Calculated properties

When AlN<sub>3</sub>ScY in I4mm is calculated with optB86b-vdW, the m<sub>e</sub>* is 0.21 m0.